| crystal | symmetry | system | theory | remark | net spin magnetic moment per cell [Bohr magnetons] | largest atomic spin magnetic moment [Bohr magnetons] |
|---|---|---|---|---|---|---|
| MgZnO2 | Cm | neutral Mg vacancy (site 2 of 3), 36-atom cell | DFT-PBEsol | - | 2 | 0.283 |
| rutile-type silicon dioxide | - | nitrogen incorporated on the oxygen sublattice (N<sub>O</sub>), biaxial ε<sub>∥</sub> = +1% on (001), 12.5% N | LDA (VWN) | doubtful: the moment doesn't fit the electron count, so bands are partly filled on this k-mesh | 0.880 | 0.478 |
| InGaAl2P4 | P3m1 | neutral Li interstitial, 32-atom cell | DFT-PBE | doubtful | 0.421 | 0.011 |
| rhombohedral CrNaSe<sub>2</sub> | R-3m | neutral vacancy on the chromium sublattice (V<sub>Cr</sub>), 28 atoms per supercell | r2SCAN+rVV10 | - | 15 | 3.018 |
| rhombohedral ordered Mg<sub>0.8</sub>Zn<sub>0.2</sub>O | R-3m | silver incorporated on the magnesium sublattice (Ag<sub>Mg</sub>) (site 2 of 2), site fraction 1/16 | DFT-PBEsol | - | 1 | 0.400 |
| Ga5Al2As7 | Cm | neutral As interstitial, 42-atom cell | DFT-PBE | doubtful | 0.333 | 0.044 |
| rhombohedral Sn<sub>3</sub>Hf<sub>3</sub>N<sub>8</sub> | R-3m | neutral vacancy on the tin sublattice (V<sub>Sn</sub>) (6-fold site), 28 atoms per supercell | DFT-PBE | doubtful: the moment doesn't fit the electron count, so bands are partly filled on this k-mesh | 3.71 | 0.361 |
| BiMnSbTe<sub>4</sub> | - | silicon incorporated on the antimony sublattice (Si<sub>Sb</sub>) in a sheet, site fraction 1/4 | DFT-PBEsol | - | 19 | 4.067 |
| trigonal GaIn<sub>5</sub>N<sub>6</sub> | P3m1 | neutral vacancy on the indium sublattice (V<sub>In</sub>) (site 2 of 5), 36 atoms per supercell | DFT-PBE | - | 3 | 0.485 |
| β-silicon nitride | P6<sub>3</sub>/m | neutral vacancy on the nitrogen sublattice (V<sub>N</sub>) (site 2 of 2), 42 atoms per supercell | DFT-HSE06 | - | 1 | 0.150 |
| rhombohedral ordered Ge<sub>0.125</sub>Si<sub>0.875</sub> | R3m | magnesium incorporated on the silicon sublattice (Mg<sub>Si</sub>) (site 1 of 7), site fraction 1/28 | DFT-PBEsol | doubtful | 0.124 | 0.011 |
| orthorhombic iron oxyfluoride | Pmn2<sub>1</sub> | neutral vacancy on the fluorine sublattice (V<sub>F</sub>), 24 atoms per supercell | DFT-r2SCAN | - | 1 | 3.946 |
| orthorhombic AlB<sub>2</sub>P<sub>3</sub> | Cmc2<sub>1</sub> | neutral vacancy on the boron sublattice (V<sub>B</sub>), 72 atoms per supercell | DFT (LDA) | doubtful: the moment doesn't fit the electron count, so bands are partly filled on this k-mesh | 0.845 | 0.217 |
| zincblende gallium(III) phosphide | F-43m | neutral interstitial hydrogen (H<sub>i</sub>), 32 atoms per supercell | PBE+D3(BJ) | - | 0.926 | 0.228 |
| tetragonal ordered Hf<sub>0.25</sub>Zr<sub>0.5</sub>Ti<sub>0.25</sub>O<sub>2</sub> | I-4 | neutral vacancy on the zirconium sublattice (V<sub>Zr</sub>) (4-fold site), 24 atoms per supercell | DFT-PBEsol | - | 4 | 0.411 |
| grattarolaite (Fe3PO7) | R3m | Cl substituting for O (1-fold site), 1 in 21 | DFT-PBEsol | not the ground state | 44 | 4.009 |